Within r²SCAN, monoclinic Cs2GeH6Si [#6] is found to have a CBM effective mass of 0.68 mₑ.

Within PBEsol+D3(BJ), KNaCu2Se2 [P-3m1] is found to have a CBM effective mass of 0.07 mₑ.

Within DFT-LDA, HfMoWO8 [P3m1] is found to have a CBM effective mass of 0.83 mₑ.

triclinic AlI8InY2 [#2] was studied in LMBJ (remark: doubtful), where its CBM effective mass equals 1.13 mₑ.

Within GGA-PBEsol, RbNiSbF6 [P3] (remark: doubtful) is found to have a CBM effective mass of 6.01 mₑ.

Within sX-LDA, monoclinic Ba2CaS4Sr [#10] (remark: doubtful) is found to have a CBM effective mass of 0.42 mₑ.

Li2CaSiSe4 [I-4] was studied in OFR2, where its CBM effective mass equals 0.71 mₑ.

tetragonal AgK5O2S [#123] was studied in SCAN+rVV10, where its CBM effective mass equals 1.09 mₑ.

Within HSE, trigonal C4GeHfTi2 [#156] is found to have a CBM effective mass of 0.52 mₑ.

Within HSE, trigonal Ga3InP3Sb [#156] is found to have a CBM effective mass of 0.17 mₑ.

Within GGA-PBEsol, cubic Ba2O6SSr [#225] is found to have a CBM effective mass of 0.49 mₑ.

Within WC, orthorhombic InN4Sc2Y [#65] is found to have a CBM effective mass of 0.29 mₑ.

CdTiWO6 [P312] was studied in r²SCAN+rVV10, where its CBM effective mass equals 1.39 mₑ.

Within r²SCAN, triclinic AsBa6In4P7 [#1] is found to have a CBM effective mass of 0.38 mₑ.

Within GGA-PBEsol, Cd3ZnSe4 [Cm] is found to have a CBM effective mass of 0.06 mₑ.

rhombohedral Cd5PbTe6 [#146] was studied in mBJ, where its CBM effective mass equals 0.20 mₑ.

monoclinic As3BGa4Sb2 [#8] was studied in HSE, where its CBM effective mass equals 0.21 mₑ.

Lu3ScN2O3 [Cm] was studied in GGA-PBEsol, where its CBM effective mass equals 0.85 mₑ.

triclinic Ba2HfO10Si2Zr [#2] was studied in vdW-DF, where its CBM effective mass equals 1.44 mₑ.

rhombohedral CsKLiSb [#160] was studied in SCAN+rVV10, where its CBM effective mass equals 0.18 mₑ.

Within r²SCAN, monoclinic CaO5TeZn [#15] is found to have a CBM effective mass of 0.37 mₑ.

hexagonal AsBeCs [#187] was studied in r²SCAN (remark: doubtful), where its CBM effective mass equals 0.35 mₑ.

Within r²SCAN, Cu2GeS3 [Cmc21] is found to have a CBM effective mass of 0.15 mₑ.

orthorhombic ITeY [#59] was studied in SCAN+rVV10 (remark: doubtful), where its CBM effective mass equals 0.81 mₑ.

Within SOGGA, Al4Si4As3P [Cm] (remark: doubtful) is found to have a CBM effective mass of 0.32 mₑ.

Within GGA-PBEsol, monoclinic Au3Cs3I3KRb2 [#8] (remark: doubtful) is found to have a CBM effective mass of 0.38 mₑ.

Within DFT-LDA, monoclinic Mo2S5TeW [#8] is found to have a CBM effective mass of 0.55 mₑ.

tetragonal As2SiSr [#122] was studied in GGA-PBEsol, where its CBM effective mass equals 0.37 mₑ.

Within optB88-vdW, HfSi4C5 [P3m1] is found to have a CBM effective mass of 0.88 mₑ.

Within rev-vdW-DF2, SrGa2S4 [I422] is found to have a CBM effective mass of 0.41 mₑ.

Sc2InY2N5 [C2/m] was studied in GGA-PBEsol, where its CBM effective mass equals 0.35 mₑ.

trigonal Ba2O2SeTeZn2 [#156] was studied in r²SCAN, where its CBM effective mass equals 0.24 mₑ.